Simulation summary

Within PBEsol, BaNi<sub>2</sub>F<sub>6</sub> (space group Fm-3m) is found to have a bandwidth W of the frontier d states of 2.42 eV, a t<sub>max</sub> (frontier d bands) of 0.335 eV and a spread of the on-site energies of the frontier d orbitals of 0.83 eV.
V<sub>2</sub>SBr<sub>4</sub> (space group C2/c) (bands: pbesol) was studied in PBEsol, where its bandwidth W of the frontier d states equals 1.14 eV, its t<sub>max</sub> (frontier d bands) equals 0.182 eV and its spread of the on-site energies of the frontier d orbitals equals 0.08 eV.